Calculated properties

Ta$_{3}$HfC$_{4}$ in Pm$\bar{3}$m, cubic by DFT (LDA) → calculated density 14.52 g/cm^3, E$_{hull}$ (compound itself excluded from the hull) 10 meV/atom, DOS at E$_{F}$ 0.28 per eV per atom
YZr4N4 in C2/m, slab: large by DFT (r2SCAN) (remark: −3.07 eV on another face) → r2SCAN-calculated adsorption energy E$_{ads}$ for OH -1.871 eV